DFT results

Formula  Symmetry  Functional  Onset temperature of phonon stability (SCPH, ML potential corrected to r²SCAN) [K]  SCPH anharmonicity σ at T = 300 K excluding zero-point fluctuations (interatomic potential corrected to the r2SCAN level)  SCPH static frequency of the lowest cell-doubling phonon at 300 K with an r2SCAN-corrected MLIP [cm^-1]  Static-limit frequency of the softest q = 0 optical phonon at 300 K from SCPH with a machine-learned force field corrected to r²SCAN [cm^-1]  Static frequency of the softest zone-centre optic mode, when that mode is polar, from SCPH at 300 K using an r²SCAN-corrected interatomic potential [cm^-1]  Static frequency of the softest supercell mode at 300 K from SCPH with an r2SCAN-corrected MLIP [cm^-1]
ordered Mg0.8Cd0.2Se  P3m1  self-consistent phonons (a learned potential corrected by r2SCAN+rVV10, on DFT's structure as the potential relaxed it when warm)  0.0  0.23  36  18  18  18
ScInSe2  R-3m  self-consistent phonons (a learned potential corrected by r2SCAN+rVV10, on DFT's structure as the potential relaxed it when warm)  0.0  0.29  28  47  47  26
KNbS2  R3m  self-consistent phonons (a learned potential corrected by r2SCAN, on DFT's structure as the potential relaxed it when warm)  0.0  0.16  54  113  113  54